First-principles data

Cd31CmSbTe23S8 in Cm | r²SCAN+rVV10 (remark: the magnetic order is undecided) | largest atomic moment: 6.70 μB | magnetisation: 0.04 T | lead of parallel spins over the best other order: 0.0 meV per magnetic atom
Ti$_3$Ni$_2$Pt$_6$Cu in P4/mmm, tetragonal | r²SCAN | formation energy: -0.8 eV per atom
BaGaAlSe$_4$ in I222, orthorhombic | HSEsol | volume: 28 Å³ per atom
Hf$_2$TaW$_3$(0001) slab in P6$_3$/mmc, hexagonal | r²SCAN | work function: 3.0 eV
Mg$_8$Zn$_8$Sn$_8$Ge$_8$AsN$_{31}$(101) slab in P1, triclinic | r²SCAN (remark: may be polar) | surface energy: 1.6 J/m²
SiPCl in R3m, rhombohedral | r²SCAN+rVV10 | barrier to sliding: 0.67 meV/Å²
NaLiCa$_2$Lu$_2$Si$_2$O$_8$F$_4$ in I4$_1$/acd, tetragonal | HSE06 | theoretical band gap: 6.5 eV
Ca$_2$Ir$_3$Ge$_5$ in Ibam, orthorhombic | r²SCAN | density: 9.36 g/cm³ | energy above competing phases: 3 meV/atom | cohesive energy: 5.13 eV/atom | states at Fermi level: 0.34 per eV per atom
Ba$_{24}$SbN$_7$F$_{24}$ in Cm, monoclinic | r²SCANh | theoretical band gap with spin-orbit coupling: 2.01 eV | density: 4.97 g/cm³ | energy above competing phases: 95 meV/atom
LiBO2 in I-42d | r²SCAN | density: 2.89 g/cm³ | energy above competing phases: -17 meV/atom | cohesive energy: 5.89 eV/atom [experiment: LiBO2 (P21/c): density 2.223 g/cm³ (298 K)]
HfV4O6 in Pnma | r²SCAN+U | theoretical least direct gap: 2.42 eV | theoretical band gap with spin-orbit coupling: 2.38 eV
Ru3In2Sb5 in I4/mmm | r²SCAN+rVV10 | formation energy: -0.2 eV per atom